Simulation summary

formula & space group & theory & bulk modulus [GPa] \\
\hline
A15 W$_{3}$Si & Pm$\bar{3}$n & r²SCAN & 297 \\
Mg$_{3}$MnTe$_{4}$ & Pmm2 & r²SCAN & 38 \\
MoNiP & P$\bar{6}$2m & r²SCAN & 257 \\
Au$_{2}$InGa$_{2}$ & P$\bar{3}$m1 & r²SCAN+rVV10 & 82 \\
LiNbN2 & Pnma & r²SCAN & 119 \\
DyIr6B4 & P6/mmm & r²SCAN & 254 \\
AgHgAsO4 & Cmcm & r²SCAN & 85 \\
Y$_{2}$CdGe$_{2}$ & P4/mbm & r²SCAN & 80 \\
Sc$_{5}$MgIn$_{2}$ & P4/mmm & r²SCAN & 63 \\
KBaGa & Cmcm & r²SCAN & 8 \\
Cd$_{2}$ScSbO$_{6}$ & R3 & r²SCAN & 168 \\
YRu2O6 & P-31m & r²SCAN & 166 \\